Formula  Symmetry  Theory  net magnetization [μB/atom]
orthorhombic SrCa2GeI2  Fddd  r2SCAN+rVV10  0.00
orthorhombic YOBr (yttrium oxybromide)  Pmmn  DFT-r2SCAN  0.00
trigonal Na2TlHf6N9  P-31m  DFT-PBEsol  0.00
Zr3Sb4  I-43d  r2SCAN+rVV10  0.00